Calculations on an In atom occupying an Al lattice site (In_Al) (10-fold site) in Al3Pd7 (P-1) (1-in-9 replacement) with hybrid DFT (HSE06) yield an electronic density of states near the Fermi level (within about 0.4 eV) of 0.232 states/eV per atom. With DFT-LDA, we obtain for a La atom occupying an Y lattice site (La_Y) in Ga2PdY3Mg3 (P31m) (1-in-9 replacement) an electronic density of states near the Fermi level (within about 0.4 eV) of 0.755 states/eV per atom. Calculations on a P atom occupying an As lattice site (P_As) (4-fold site) in Rh4TiCa2As3 (P-4m2) (1-in-9 replacement) with DFT (PBEsol) yield an electronic density of states near the Fermi level (within about 0.4 eV) of 0.591 states/eV per atom. Calculations on BaMgZn2Al2 (P-3m1) with BEEF-vdW yield an electronic density of states near the Fermi level (within about 0.4 eV) of 0.477 states/eV per atom. Calculations on a neutral N interstitial in YNi11Si (C2/m) (26-atom cell) with hybrid DFT (HSE06) yield an electronic density of states near the Fermi level (within about 0.4 eV) of 0.274 states/eV per atom, an electron spin polarization in an energy window around EF of -11.87 %, a total magnetic moment per cell of 14.78 μ_B and a maximum site-projected spin moment of 1.029 μ_B. Calculations on a Sn atom occupying an In lattice site (Sn_In) (site 2 of 2) in In3AuTi4 (P4/mmm) (1-in-12 replacement) with DFT (PBEsol) yield an electronic density of states near the Fermi level (within about 0.4 eV) of 0.926 states/eV per atom. Calculations on AuAgPd2Sb8 (I4/mmm) with hybrid DFT (HSE06) yield an electronic density of states near the Fermi level (within about 0.4 eV) of 0.340 states/eV per atom. Calculations on a neutral vacancy on the Ba sublattice (V_Ba) in Rh5Ba2Ge4 (Fmmm) (33-atom supercell) with DFT (PBEsol) yield an electronic density of states near the Fermi level (within about 0.4 eV) of 0.387 states/eV per atom.